At the PET-OMat-S (machine-learned potential) level, MnTe (space group P63/mmc) (remark: not the ground state) shows an E$_{form}$ of -0.1 eV atom⁻¹. In experiments on MnTe (NiAs type, P63/mmc), the formation enthalpy is -111.3 kJ/mol.